Calculated properties

Mg4(BH4)(BO3)2F [P2, No. 3] by r²SCAN+rVV10 -> calculated density 1.72 g cm⁻³, formation energy ΔE_cp relative to the most competing phases 84 meV per atom, atomisation energy per atom 5.08 eV/atom
MnFeB [Ima2], (112) surface by r²SCAN -> surface energy γ 2.44 J/m^2
TcNi2B2 [C2/m, No. 12], (31-2) slab, no spin by r²SCAN -> surface energy γ 2.47 J/m^2
CuHgPCl [I41/amd, No. 141] by r²SCAN+rVV10 -> calculated density 5.11 g cm⁻³, formation energy ΔE_cp relative to the most competing phases 161 meV per atom, atomisation energy per atom 2.71 eV/atom